Calculated properties

| formula | case | method | remark | computed mean energy of the lowest minority-spin V d level in the gap (above the valence band edge) [eV] | computed bottom of the lowest minority-spin V d level in the gap (above the valence band edge) [eV] | computed top of the lowest minority-spin V d level in the gap (above the valence band edge) [eV] | filling of the lowest minority-spin V d level in the gap [%] | share on V of the lowest minority-spin V d level in the gap [%] |
|---|---|---|---|---|---|---|---|---|
| P63mc 4H-SiC with 2.78% V occupancy of the C sublattice (1.3×10²¹ cm⁻³) | neutral dopants in a periodic supercell, hexagonal site with 4 Si neighbours, lattice fixed at the undoped host's r2SCAN values, site symmetry m, without spin-orbit coupling | HSE06 on r2SCAN geometries | not checked against measurements; another form is close in energy, and other methods may prefer it | 0.67 | 0.57 | 0.810 | 100 | 43 |